First-principles data

With DFT (PBEsol), we obtain for FeGeN2 [P63/mmc, #194] a density of states within about 0.2 eV of the Fermi level of 0.415 states/eV per atom, a spin polarisation near the Fermi level of -13.25 % and a largest spin moment on one atom of 1.473 μB.
With HSE06 hybrid DFT, we obtain for 9R Cu a density of states within about 0.2 eV of the Fermi level of 0.239 states/eV per atom and a mean Fermi velocity of 13.40 10⁵ m/s.
Calculations on Mn2B [I4/mcm] with DFT (PBEsol) yield a density of states within about 0.2 eV of the Fermi level of 0.801 states/eV per atom.
With r2SCAN meta-GGA, we obtain for Pd4InGaAl4 [C2/m] a density of states within about 0.2 eV of the Fermi level of 0.239 states/eV per atom.
Calculations on YRuP [P-62m, #189] with r2SCAN meta-GGA yield a density of states within about 0.2 eV of the Fermi level of 0.271 states/eV per atom.
Calculations on NbAuAl [P-6m2] with DFT-LDA yield a density of states within about 0.2 eV of the Fermi level of 0.639 states/eV per atom and a mean Fermi velocity of 2.900 10⁵ m/s.
Calculations on TaOsP [P-62m] with BLYP yield a density of states within about 0.2 eV of the Fermi level of 0.791 states/eV per atom.
Calculations on Ga5N3P2 [R3m] with HISS yield a density of states within about 0.2 eV of the Fermi level of 0.017 states/eV per atom.
With DFT (PBEsol), we obtain for MgLaSn [I4/mmm] (remark: doubtful: the average over energy may be far from the value at the Fermi level itself, and can even change the other way) a density of states within about 0.2 eV of the Fermi level of 0.536 states/eV per atom.
Calculations on PdAuZn [I4mm, #107] (+2.25% biaxial strain in the (001) plane, other dimensions held) with DFT-LDA yield a density of states within about 0.2 eV of the Fermi level of 0.333 states/eV per atom, a mean Fermi velocity of 8.119 10⁵ m/s, an energy relative to the unstrained cell of 15.40 meV/atom and a mean in-plane stress, positive in tension of 7.330 GPa.
With DFT-LDA, we obtain for Ti2CuAl3 [R-3m, #166] a density of states within about 0.2 eV of the Fermi level of 0.980 states/eV per atom and a largest spin moment on one atom of 0.000 μB.
With HSE12s, we obtain for RuIrNiAl3 [P3m1, #156] (on the lattice of RuCoNiAl3) a density of states within about 0.2 eV of the Fermi level of 0.301 states/eV per atom.
With r2SCAN-L, we obtain for purple plague (AuAl2) (-1.2% biaxial strain in the (001) plane) a density of states within about 0.2 eV of the Fermi level of 0.307 states/eV per atom, a mean Fermi velocity of 10.62 10⁵ m/s, an energy relative to the unstrained cell of 1.804 meV/atom and a mean in-plane stress, positive in tension of -1.248 GPa.
With r2SCAN meta-GGA, we obtain for LaAgGa2Al [I-4m2, #119] a density of states within about 0.2 eV of the Fermi level of 0.240 states/eV per atom, a Drude plasma energy (mean over directions) of 4.053 eV, a Drude plasma energy (in the basal plane) of 4.408 eV, a Drude plasma energy (along c) of 3.229 eV, a resistivity times mean free path, ρλ (mean over directions) of 22.51 10⁻¹⁶ Ω m² and a resistivity times mean free path, ρλ (in the basal plane) of 20.77 10⁻¹⁶ Ω m².
With WC, we obtain for V3Nb [P4/mmm, #123] (on the lattice of V3W) a density of states within about 0.2 eV of the Fermi level of 1.676 states/eV per atom and a mean Fermi velocity of 3.618 10⁵ m/s.
With HSE06 hybrid DFT, we obtain for TiNbIn2 [P4/mmm, #123] a density of states within about 0.2 eV of the Fermi level of 0.363 states/eV per atom and a mean Fermi velocity of 6.145 10⁵ m/s.
With HSE06 hybrid DFT, we obtain for Zr4CoPd [P4/mmm, #123] (on the lattice of Ti4CoPd) (remark: doubtful: the cells may be in different spin or electronic states, so their differences needn't come from the stated change) a density of states within about 0.2 eV of the Fermi level of 0.507 states/eV per atom.
Calculations on Hf3TiCN3 [Amm2, #38] with r2SCAN+D3(BJ)-ATM yield a density of states within about 0.2 eV of the Fermi level of 0.295 states/eV per atom.
Calculations on white tin (Sn) (+1.5% uniaxial strain along [100], other dimensions held) with HSE06 hybrid DFT yield a density of states within about 0.2 eV of the Fermi level of 0.423 states/eV per atom, a mean Fermi velocity of 14.25 10⁵ m/s, an energy relative to the unstrained cell of 1.851 meV/atom and a uniaxial stress, positive in tension of 1.339 GPa.
With PBEsol+U, we obtain for GdIr2Ga2 [I4/mmm] (+2% uniaxial strain along [001]) a density of states within about 0.2 eV of the Fermi level of 0.521 states/eV per atom, a spin polarisation near the Fermi level of -3.45 % and a largest spin moment on one atom of 6.929 μB.
Calculations on MnNiIrPt [Pmmm, #47] (on the lattice of VNiIrPt) with DFT (PBEsol) yield a density of states within about 0.2 eV of the Fermi level of 1.052 states/eV per atom, a mean Fermi velocity of 3.084 10⁵ m/s, a spin polarisation near the Fermi level of 39.37 % and a largest spin moment on one atom of 3.057 μB.
With HISS, we obtain for TiMoReS6 [Cm, #8] a density of states within about 0.2 eV of the Fermi level of 0.100 states/eV per atom.
With optB86b-vdW, we obtain for HfAuAgZn [F-43m, #216] a density of states within about 0.2 eV of the Fermi level of 0.370 states/eV per atom and a mean Fermi velocity of 6.291 10⁵ m/s.
With HSE06 hybrid DFT, we obtain for Ti6PtAu [Pm-3, #200] (on the lattice of Ti6PtIn) a density of states within about 0.2 eV of the Fermi level of 0.761 states/eV per atom.